First-principles data

Within r2SCAN+U, MnIn2SnO6 in R3, rhombohedral (at 600 kelvin) is found to have a 3rd-order/2nd-order force ratio in percent for thermal displacements with classical statistics of 22, a percent 4-phonon contribution to τ⁻¹ of heat-carrying phonons of 9 and a percentage contribution of tunneling to thermal conductivity of 10.
In2Si2O7 in C2/m (at 300 K) was studied in r²SCAN, where its 3rd-order/2nd-order force ratio in percent for thermal displacements with classical statistics equals 13, its percent 4-phonon contribution to τ⁻¹ of heat-carrying phonons equals 11 and its percentage contribution of tunneling to thermal conductivity equals 3.